Simulation summary

1. bixbyite diindium trioxide, Cu atom occupying an In lattice site, charge +1, spin 3/2, on the In site with 6 O at a mean 2.18 Å, about C1 symmetry, nucleus: Cu with 6 O at 1.99 to 2.08 Å, part of the defect and with the most spin: HSE06 hybrid DFT (remark: transition-metal guests' couplings missed their lab check; the ground state is unsure; much of the isotropic part may be the PAW potential's error; the orbital term is left out, and may be large) smallest-magnitude principal value of the ⁶³Cu hyperfine tensor -195 MHz, middle-magnitude principal ⁶³Cu HFCC -208 MHz, largest-magnitude principal value of the ⁶³Cu hyperfine tensor -246 MHz, core-polarization contribution to the isotropic hyperfine coupling constant of ⁶³Cu -107 MHz